At the GAM level, In3GaSe4 (space group Pm-3m) (remark: doubtful) shows a mixing energy relative to InSe and GaSe in the Fm-3m structure of 2.753 meV atom⁻¹.
According to hybrid DFT (HSE06), ordered In0.25Ga0.75Se (space group Pm-3m, no. 221) (remark: doubtful) has a mixing energy relative to InSe and GaSe in the Fm-3m structure of 13.57 meV atom⁻¹.
According to DFT (PBEsol), ordered In0.5Ga0.5Se (space group P4/mmm, no. 123) (remark: doubtful) has a mixing energy relative to InSe and GaSe in the Fm-3m structure of 17.89 meV atom⁻¹.